Computed values

With r²SCAN with HSE06 band edges, we obtain for a TiRu contact to α-Ga2O3(0001) (remark: this method failed its lab check) a Schottky barrier Φn of 0.18 eV and a Schottky barrier Φp of 4.45 eV. With r²SCAN+rVV10 with HSE06 band edges, we obtain for a film of Pd2B(101) (Pnnm) on ZnO(11-20) (P6_3mc) (remark: this method failed a lab check: a barrier's change between two metals on one substrate) a Schottky barrier Φn of 0.55 eV and a Schottky barrier Φp of 1.97 eV. Calculations on a film of Pr(0001) (P6_3/mmc) on CdSe(11-20) (P6_3mc) with r²SCAN+rVV10 with HSE06 band edges (remark: this method failed a lab check: a barrier's change between two metals on one substrate; 4f levels left out) yield a Schottky barrier Φn of -0.30 eV and a Schottky barrier Φp of 1.76 eV. Calculations on a Ta contact to InGaAs2(001) with r²SCAN with HSE06 band edges (remark: this method failed a lab check: a barrier's change between two contacts on one III–V crystal; this method failed a lab check: a barrier's change between two nitrides or other such compounds on Si or Ge) yield a Schottky barrier Φn of -0.03 eV and a Schottky barrier Φp of 0.55 eV. With r²SCAN+rVV10 with HSE06 band edges, we obtain for a film of Nb(100) (Im-3m) on Y6WO12(01-12) (R-3) (remark: this method failed a lab check: a barrier's change between two metals on one substrate) a Schottky barrier Φn of 0.41 eV and a Schottky barrier Φp of 4.00 eV. With r²SCAN+rVV10 with HSE06 band edges, we obtain for Pt(111) deposited on HfO2(210) (polar orthorhombic hafnia type) a Schottky barrier Φn of 3.47 eV. As measured, Pt on HfO2 has a Schottky barrier for electrons of 3.3 eV (film, from band gap minus valence band offset, XPS). With r²SCAN with HSE06 band edges, we obtain for a Zr5Si3 contact to Si(110), with Pt segregated at the interface (remark: this method failed its lab check) a Schottky barrier Φn of 0.67 eV and a Schottky barrier Φp of 0.45 eV. Calculations on a ScSi contact to Si(001), with Te segregated at the interface with r²SCAN with HSE06 band edges (remark: this method failed its lab check) yield a Schottky barrier Φn of 0.27 eV and a Schottky barrier Φp of 0.85 eV.